Simulation summary

r2SCAN meta-GGA run on SiSn (#194) (remark: doubtful: it includes the strain energy of another functional's geometry) finished: energy relative to the Cm phase = 336.2 meV per atom
GFN1-xTB (tight binding) run on 2H-CSi finished: energy relative to the Cm phase = -188.3 meV per atom
MACE-MPA-0 (machine-learned potential) run on Ta2O5 (Pmmn) (remark: doubtful) finished: energy relative to the Cm phase = -71.23 meV per atom
GGA-PBE run on MgO2Zn (#166) finished: energy relative to the Cm phase = 41.20 meV per atom